{"formula": "Pm-3m LaAlO3(110), distorted by relaxation, on graphene", "xc": "r2SCAN+rVV10", "remark": "an idealized interface; this method failed its lab check", "inverse areal capacitance of the interface with ions held fixed [m²/F]": 12.5, "ΔEOT (frozen ions) [Å]": 4.3}
{"formula": "Fd-3m La2Zr2O7(110) on Fm-3m Ir(110)", "xc": "r2SCAN+rVV10", "remark": "an idealized interface; this method failed its lab check", "inverse areal capacitance of the interface with ions held fixed [m²/F]": 3.4, "ΔEOT (frozen ions) [Å]": 1.2}